Simulation summary

## hydroxylated m-HfO2(001) at a bridging OH coverage of 7.6 nm⁻², surface Hf atom (bonded to 6 O, and to Cl of the adsorbate; 1.2 Å below the adsorbate-free surface's top heavy atom) beside the adsorbed product of the step O-H* + Si2Cl6 → O-Si(SiCl3)Cl2* + HCl (SiCl3 = trichlorosilyl), θ = 0.95 nm⁻²
PBEsol ΔSCF on r2SCAN+rVV10 geometries results
remark: its lab check passed, but had no case like this; the product may have lower forms; less sure for a transition metal in a compound
core-level Hf 4f7/2 binding-energy shift (relative to the substrate's own line): 0.35 eV